HSE06 with spin-orbit coupling gives CaTl2Bi2Se2 (R-3m) a HSE06 band gap including spin–orbit coupling of 0.00 eV, a signed inversion gap at the HSE06 level (positive if normal, negative if inverted) of -0.74 eV and a topological bandgap Eg,topo (HSE06) of 0.00 eV.
HSE06 with spin-orbit coupling predicts that Ba2Sc2Ge2O (I4/mmm) has a HSE06 band gap including spin–orbit coupling of 0.00 eV and a topological bandgap Eg,topo (HSE06) of 0.00 eV.
HSE06 with spin-orbit coupling gives AuGaPo2 (I-42d) a HSE06 band gap including spin–orbit coupling of 0.00 eV, a signed inversion gap at the HSE06 level (positive if normal, negative if inverted) of -0.11 eV and a topological bandgap Eg,topo (HSE06) of 0.00 eV.
HSE06 with spin-orbit coupling predicts that BiAlTe (R-3m) has a HSE06 band gap including spin–orbit coupling of 0.00 eV and a topological bandgap Eg,topo (HSE06) of 0.00 eV.
HSE06 with spin-orbit coupling predicts that SnSb (P-3m1) has a HSE06 band gap including spin–orbit coupling of 0.00 eV and a topological bandgap Eg,topo (HSE06) of 0.00 eV.
HSE06 with spin-orbit coupling predicts that La2GeI2 (R-3m) has a HSE06 band gap including spin–orbit coupling of 0.62 eV, a signed inversion gap at the HSE06 level (positive if normal, negative if inverted) of 0.75 eV and a topological bandgap Eg,topo (HSE06) of 0.00 eV.
HSE06 with spin-orbit coupling gives CaPb2As2 (R-3m) a HSE06 band gap including spin–orbit coupling of 0.08 eV, a signed inversion gap at the HSE06 level (positive if normal, negative if inverted) of -0.35 eV and a topological bandgap Eg,topo (HSE06) of 0.08 eV.
HSE06 with spin-orbit coupling gives BaAuAs (P63/mmc) a HSE06 band gap including spin–orbit coupling of 0.00 eV and a topological bandgap Eg,topo (HSE06) of 0.00 eV.
HSE06 with spin-orbit coupling predicts that LiYPtGe (F-43m) has a HSE06 band gap including spin–orbit coupling of 0.11 eV and a signed inversion gap at the HSE06 level (positive if normal, negative if inverted) of -0.46 eV.
HSE06 with spin-orbit coupling gives PbCdO3 (Pm-3m) a HSE06 band gap including spin–orbit coupling of 0.00 eV and a signed inversion gap at the HSE06 level (positive if normal, negative if inverted) of 1.34 eV.
HSE06 with spin-orbit coupling gives MgAuN (F-43m) a HSE06 band gap including spin–orbit coupling of 0.14 eV, a signed inversion gap at the HSE06 level (positive if normal, negative if inverted) of -3.46 eV and a topological bandgap Eg,topo (HSE06) of 0.14 eV.
HSE06 with spin-orbit coupling gives BaTl2H2 (P-3m1) a HSE06 band gap including spin–orbit coupling of 0.12 eV and a topological bandgap Eg,topo (HSE06) of 0.00 eV.